DFT results

| Compound | Case | Theory | Remark | Transition-state energy (relative to the separated reactants) [eV] |
|---|---|---|---|---|
| amorphous Al$_2$O$_3$ with 7.2 OH/nm² | reaction Si3H8 → SiH(SiH3)2* + H*, lateral cell area: 1.11 nm² | ωB97M-V//r²SCAN+rVV10 | r2SCAN+rVV10 missed its lab check on barriers; a higher saddle may lie on the way; one patch of a glass that a learned potential made; the slab has a lower form | 0.67 |